Computed values

crystal; symmetry; case; method; remark; conduction band minimum below the vacuum level [eV]
BaYF₅; No. 15; (110) slab, F termination above Ba, from the bulk band edges; r²SCAN; -; -0.32
Ba₂TeSe₅; No. 8; (001) slab, BaSe₂ termination above Te, from the bulk band edges; HSE; -; 3.65
KH2PO4; Fdd2; (100) surface, ending in O over HO, from the bulk band edges; HSE; -; 1.21
Ge₃Si₁₃; No. 1; (12̄3) slab, GeSi₇ termination above Ge₂Si₆, from the bulk band edges; r²SCAN; -; 4.39
BaSc₂Si₃O₁₀; No. 11; (130) slab, O termination above O and O, from the bulk band edges; HSE; -; 1.55
KHoW₂O₈; No. 15; (001) slab, O termination above O and O, from the bulk band edges; r²SCAN; 4f levels left out; 3.74
MgSn₂O₃; No. 62; (100) slab, O termination above MgSn and Sn, from the bulk band edges; r²SCAN; -; 3.60
SrZnNiF₆; No. 163; (101̄2) slab, 2 F termination above 2 F and ZnNi, from the bulk band edges; r²SCAN+U; -; 2.46
Sr₆Pt(CN₂)₂N₃; No. 18; (110) slab, Sr termination above N, Sr, N and 2 N, from the bulk band edges; HSE; -; 1.48
C₅H₄N₂O₅Pb; No. 14; (001) slab, H (out of CHON) termination above CON (out of CHON), C₃O, CO₂N, H, PbH₂O, PbH₂O, H, CO₂N, C₃O, CHON, CHON and C₃O, from the bulk band edges; r²SCAN+rVV10; -; 3.38
CrTe3; P21/c; (100) surface, ending in Te over 2 Te, from the bulk band edges; HSE; -; 4.53
IrF₄; No. 43; (001) slab, 2 F termination above IrF₂, from the bulk band edges; HSE; -; 8.77
Sr₂MnTeO₆; No. 87; (121) slab, half a layer of Te termination above SrO, from the bulk band edges; r²SCAN+U; -; 2.05
AgHgPS₄; No. 7; (101̄) slab, half a layer of S termination above 2 S, from the bulk band edges; HSE; -; 3.84
Na₂BaMg(PO₄)₂; No. 147; (0001) slab, half a layer of Ba termination above O, from the bulk band edges; r²SCAN; -; -0.54
AlVO₄; No. 82; (112) slab, half a layer of O termination above AlV, from the bulk band edges; r²SCAN; -; 5.09